Computed values

According to r²SCAN, nitrogen at the coincidence-site-lattice interface between iridium (111) and nitrogen-terminated TiN(111) (most stable solute position, Γ = 1/1.02 atoms/nm², 16:13 interface supercell, twisted by 13.9°, TiN lattice strained 0.8% and 0.8%) (remark: an idealized interface, with no sites tried inside the TiN) has a shortest N-Ir distance from the solute of 1.94 Å, a Bader charge of the N solute of -0.83 e and a Voronoi volume of the N solute of 12.0 Å³.